{"formula": "W2MoN3", "sg": "P1", "xc": "DFT-PBE", "lattice constant a [Å]": 2.873, "lattice constant b [Å]": 4.059, "lattice constant c [Å]": 5.762, "density [g/cm³]": 13.59, "mean distance to the nearest neighbour [Å]": 2.164, "mean distance from Mo to its 6 nearest neighbours [Å]": 2.225}
{"formula": "LiTi3S6", "sg": "P-3m1", "case": "point defect Zr(Ti) (site 1 of 2), site fraction 1/12", "xc": "PBE+D3(BJ)", "lattice constant a [Å]": 3.387, "lattice constant c [Å]": 17.19, "mean distance from the doped site to its 6 nearest neighbours [Å]": 2.521, "change in volume per atom [%]": 1.472}
{"formula": "W2AlSi3", "sg": "P4mm", "case": "Sn substituting for Si (next to 4 Al, 1 Si and 5 W), 1 in 12", "xc": "DFT-PBE", "lattice constant a [Å]": 3.258, "lattice constant c [Å]": 8.190, "mean distance from the doped site to its 10 nearest neighbours [Å]": 2.773, "change in volume per atom [%]": 2.647}
{"formula": "Sn", "sg": "P63/mmc", "xc": "DFT-PBEsol", "lattice constant a [Å]": 4.618, "lattice constant c [Å]": 15.11}
{"formula": "chalcopyrite CuGaSe2", "xc": "DFT (LDA)", "lattice constant a [Å]": 5.524, "lattice constant c [Å]": 11.00, "expt.": "a = 5.618, c = 11.01 Å (chalcopyrite, 298 K)"}
{"formula": "alpha-Li2O", "xc": "DFT-PBEsol", "lattice constant a [Å]": 4.582, "expt.": "a = 4.62 Å (fluorite, X-ray diffraction)"}
{"formula": "InAlSb2", "sg": "R3m", "xc": "DFT-PBEsol", "lattice constant a [Å]": 4.485, "lattice constant c [Å]": 21.96, "density [g/cm³]": 5.018, "mean distance to the nearest neighbour [Å]": 2.706, "shortest distance between two atoms [Å]": 2.664}
{"formula": "Ge2SiC", "sg": "Cm", "case": "Ga substituting for Ge (next to 3 C and 1 Ge), 12.5% Ga", "xc": "DFT-PBEsol", "lattice constant a [Å]": 12.28, "lattice constant b [Å]": 3.456, "lattice constant c [Å]": 6.049, "mean distance from the doped site to its 4 nearest neighbours [Å]": 2.230, "change in volume per atom [%]": -1.010}
{"formula": "stannite-type CuZn2InSe4", "xc": "DFT-r2SCAN", "lattice constant a [Å]": 5.735, "lattice constant c [Å]": 11.50}
{"formula": "Cd2HgS2Se", "sg": "P3m1", "case": "point defect In(Cd) (next to 3 S and 1 Se), site fraction 1/8", "xc": "DFT-r2SCAN", "lattice constant a [Å]": 4.250, "lattice constant c [Å]": 10.43, "mean distance from the doped site to its 4 nearest neighbours [Å]": 2.575, "change in volume per atom [%]": 1.317}
{"formula": "Co", "sg": "Fm-3m", "xc": "DFT-PBE", "remark": "doubtful", "lattice constant a [Å]": 3.449, "density [g/cm³]": 9.541, "mean distance to the nearest neighbour [Å]": 2.439, "shortest distance between two atoms [Å]": 2.439, "expt.": "a = 3.544 Å (αCo (fcc)), density = 8.7 g/cm³ (β, fcc (A1), 291 K)"}
{"formula": "GaP", "sg": "I-4m2", "case": "with +2.4% equibiaxial strain applied parallel to (001)", "xc": "DFT-PBE", "lattice constant a [Å]": 3.985, "lattice constant c [Å]": 5.395}
{"formula": "MnFeCo3Ni3", "sg": "P-4m2", "case": "point defect Cu(Co) (next to 4 Co, 4 Fe and 4 Ni), doped with 16.7% copper", "xc": "DFT-PBEsol", "lattice constant a [Å]": 3.529, "lattice constant c [Å]": 6.880, "mean distance from the doped site to its 12 nearest neighbours [Å]": 2.466, "change in volume per atom [%]": 1.036}
{"formula": "TaNbC2", "sg": "C2/m", "xc": "DFT-PBE", "lattice constant a [Å]": 13.79, "lattice constant b [Å]": 3.167, "lattice constant c [Å]": 6.340, "density [g/cm³]": 11.01, "mean distance to the nearest neighbour [Å]": 2.229, "β of the conventional cell [°]": 103.3}
{"formula": "ZrTaC2", "sg": "R-3m", "xc": "DFT-r2SCAN", "lattice constant a [Å]": 3.232, "lattice constant c [Å]": 15.93}
{"formula": "In6TeSe2S3", "sg": "Cm", "xc": "PBE+D3(BJ)", "lattice constant a [Å]": 6.945, "lattice constant b [Å]": 12.03, "lattice constant c [Å]": 8.590, "density [g/cm³]": 5.143, "mean distance to the nearest neighbour [Å]": 2.617, "β of the conventional cell [°]": 105.5}